First-principles data

Compound; System; Theory; Remark; Result
interstitial Sn in amorphous Si3N4; lowest-energy site per supercell, averaged over supercells; HSE06 on r2SCAN geometries; "not checked against measurements; a learned potential made the glass; the guest binds to a flaw of the glass in some cells; a charge between them is left out, as it didn't stay on the guest"; charge-state transition level (2+/0) referenced to the VBM 2.03 eV
clean W(110) single-crystal surface; ordered monolayer of the alcohol C8H18O (R-OH → RO* + ½ H2, R = octyl); rev-vdW-DF2; this kind of calculation missed its lab check; grafting density giving the lowest per-molecule energy (of 3.54, 4.04 and 4.72) 3.54 molecules/nm²
am-Al2O3 with 7.2 F per nm² of surface; reaction Al(CO)* + CO(g) → Al(CO)2* at a top Al atom (originally bonded to 2 O and 2 F), cell area 1.11 nm²; HSE06-D3(BJ)//r2SCAN+rVV10; "not checked against measurements; a state may be metastable; one patch of a glass that a learned potential made; the surface is metastable, as it has a lower form"; ΔE_uptake of the ligand 0.52 eV
B1 ScSe; DFT-r2SCAN optimised crystal structure; PBEsol + Boltzmann transport with a constant mean free path; "the same calculation in r2SCAN missed its lab check; the lattice has imaginary phonons at 295 K in one or more functionals"; normal Hall coefficient at 295 K (low field, negative for n-type conduction) -2.03 ×10⁻¹⁰ m³/C